Simulation summary

Calculations on La at the Al position complexed with a native O interstitial in α-Al₂O₃ (R-3c) (charge +1, spin 1/2, about C1 symmetry, nucleus: O with 1 O at 1.32 Å, 1 Al at 1.78 Å and 1 La at 2.56 Å, part of the defect and with the most spin) with PBEsol on HSE06 geometries yield a ¹⁷O A_iso of -16.2 MHz, a ¹⁷O anisotropic HFCC A_aniso (A∥ = A_iso + 2A_aniso) of -71.0 MHz, a ¹⁷O nuclear quadrupole coupling e²Qq/h of 13.2 MHz and a N↑ − N↓ in the atom's Voronoi cell of 0.394 electrons.
Calculations on F at the O position complexed with Ti at the Mg position in rock-salt MgO (charge +1, spin 1, about C4v symmetry, nucleus: O with 5 Mg at 2.05 to 2.11 Å and 1 Ti at 2.16 Å, 2.16 Å from the atom with the most spin) with HSE yield a ¹⁷O A_iso of 1.20 MHz, a ¹⁷O anisotropic HFCC A_aniso (A∥ = A_iso + 2A_aniso) of 1.91 MHz, a ¹⁷O nuclear quadrupole coupling e²Qq/h of -0.45 MHz, an EFG asymmetry parameter η of 0.00, a N↑ − N↓ in the atom's Voronoi cell of 0.058 electrons and a site-projected net spin of p character (PAW sphere) of 0.018 electrons.
With DD-PBE0 on HSE06 geometries, we obtain for Mn on Ti's site in anatase TiO2 (I41/amd) (charge 0, spin 3/2, about D2d symmetry, nucleus: O with 1 Mn at 1.89 Å and 2 Ti at 1.94 to 1.95 Å, 1.89 Å from the atom with the most spin, mean of 2 alike) a ¹⁷O A_iso of -0.12 MHz, a ¹⁷O anisotropic HFCC A_aniso (A∥ = A_iso + 2A_aniso) of 3.22 MHz, a ¹⁷O nuclear quadrupole coupling e²Qq/h of 2.86 MHz and a N↑ − N↓ in the atom's Voronoi cell of 0.012 electrons.
Calculations on W at the Hf position complexed with a H interstitial defect in HfZrO₄ (Pc) (polar orthorhombic phase, Hf and Zr in alternate (001) planes, charge -2, spin 1/2, about C1 symmetry, nucleus: O with 2 Zr at 2.03 to 2.15 Å and 1 Hf at 2.12 Å, 3.25 Å from the atom with the most spin) with r²SCAN on HSE06 geometries (remark: in a test radical the isotropic part was over 25% off the all-electron value) yield a ¹⁷O A_iso of -7.21 MHz and a ¹⁷O anisotropic HFCC A_aniso (A∥ = A_iso + 2A_aniso) of -1.64 MHz.
With r²SCAN on HSE06 geometries, we obtain for Rh on Ge's site in rutile GeO2 (P42/mnm) (charge +1, spin 1, about D2h symmetry, nucleus: O with 2 Ge at 1.90 to 1.91 Å and 1 Rh at 1.92 Å, 1.92 Å from the atom with the most spin, mean of 2 alike) (remark: in a test radical the isotropic part was over 25% off the all-electron value) a ¹⁷O A_iso of -6.18 MHz and a ¹⁷O anisotropic HFCC A_aniso (A∥ = A_iso + 2A_aniso) of -7.70 MHz.
Calculations on Al at the Zr position complexed with Cl at the O position in monoclinic ZrO₂ (charge +1, spin 1/2, on the O site with 3 Zr at a mean 2.09 Å, about C1 symmetry, nucleus: O with 3 Zr at 2.06 to 2.17 Å, 2.65 Å from the atom with the most spin) with r²SCAN on HSE06 geometries (remark: this charge is never the stable one; in a test radical the isotropic part was over 25% off the all-electron value) yield a ¹⁷O A_iso of -13.5 MHz and a ¹⁷O anisotropic HFCC A_aniso (A∥ = A_iso + 2A_aniso) of -14.1 MHz.
With HSE, we obtain for Nb on Hf's site next to Si on Hf's site in monoclinic HfO2 (P21/c) (charge -2, spin 1/2, about C1 symmetry, nucleus: O with 3 Hf at 2.07 to 2.13 Å, 3.94 Å from the atom with the most spin) (remark: may be spin-contaminated) a ¹⁷O A_iso of 41.7 MHz, a ¹⁷O anisotropic HFCC A_aniso (A∥ = A_iso + 2A_aniso) of 4.42 MHz, a ¹⁷O nuclear quadrupole coupling e²Qq/h of 0.97 MHz, an EFG asymmetry parameter η of 0.48, a N↑ − N↓ in the atom's Voronoi cell of -0.048 electrons and a spin-up minus spin-down s occupation in the atom's PAW sphere of -0.005 electrons.
With HSE, we obtain for Ti at the Hf position complexed with Y at the Hf position in tetragonal HfSiO₄ (I4₁/amd) (charge 0, spin 1/2, about C1 symmetry, nucleus: O with 1 Si at 1.67 Å, 1 Ti at 2.18 Å and 1 Y at 2.33 Å, with the most spin) a ¹⁷O A_iso of -68.4 MHz, a ¹⁷O anisotropic HFCC A_aniso (A∥ = A_iso + 2A_aniso) of -82.7 MHz, a ¹⁷O nuclear quadrupole coupling e²Qq/h of -7.61 MHz, an EFG asymmetry parameter η of 0.55, a N↑ − N↓ in the atom's Voronoi cell of 0.518 electrons and a spin-up minus spin-down s occupation in the atom's PAW sphere of 0.012 electrons.